Calculated properties

Formula & System & Theory & Remark & Segregation energy from a substitutional site in bulk Mo (negative if bound) [eV] \\
\hline
bcc Mo Σ5 (310)[001] symmetrical tilt grain boundary with Y impurity & substituting for Mo 1.2 Å from the boundary plane, one solute atom per 0.78 nm² & r2SCAN meta-GGA & this method missed its lab check & -0.62 \\